DFT results

Formula; Space group; System; Method; Energy relative to the unstrained structure [meV/atom]; Mean biaxial stress (tension positive) [GPa]
GaAlPSb; Pmm2, No. 25; ε_biax = +1% in the (010) plane; PBEsol; 2.042; 1.335